Calculated properties

At the r²SCAN+rVV10 level, CuNiVO4 in Cmcm shows a max. atomic moment of 1.60 μ_B, a volume magnetization μ_0M of 0.00 T and an energy gain of the FM state over the most stable alternative spin configuration of -7 meV per magnetic atom.
At the DFT (r2SCAN) level, orthorhombic NiPtSi2 in No. 26 shows an atomic volume of 13.5 Å³/atom.
According to HSE06 with spin-orbit coupling where it matters, at 300 K, orthorhombic Mg4InAsTe4 in No. 36 (carriers: holes) has a m*_DOS,h (HSE06) of 1.40 m_e.
At the DFT (r2SCAN) level, Ca2CuAlAs2Se in P2/m shows a r2SCAN electronic dielectric constant of 8.64.
At the r²SCAN+U level, Cu3HfTa3O11 in P63/m shows an enthalpy of formation of -2.63 eV per atom.
Experimentally, SiC (P63mc) has a band gap of 3.2 eV (2H). At the HSE06+D3 level, 2H-SiC in No. 186 shows a calculated electronic band gap of 3.13 eV.
At the DFT (r2SCAN) level, orthorhombic GdAl(011) surface in No. 57 shows a surface energy of 1.17 J m⁻².
At the RPBE level, tetragonal Nd2Ni2In(001) surface in No. 141 shows a ΔE_N (RPBE) of -0.68 eV.
According to DFT (r2SCAN), CuPb2Sn in I4/mcm has an enthalpy of formation of 0.08 eV per atom.
At the DFT (r2SCAN) level, orthorhombic NiSeS(001) surface in No. 74 (no spin) shows a surface energy of 0.52 J m⁻².
According to G0W0 from r²SCAN, monoclinic Sr6TiSi5O18 in No. 5 has a calculated fundamental band gap from G₀W₀ of 7.61 eV.
According to r²SCAN with independent particles and HSE06's gap, at long wavelengths, monoclinic KCu3WS4 in No. 4 (gap: HSE06, wavelength: 589, thickness: 500) has an independent-particle refractive index in the long-wavelength limit of 2.46 and a static birefringence Δn (IPA) of 0.335.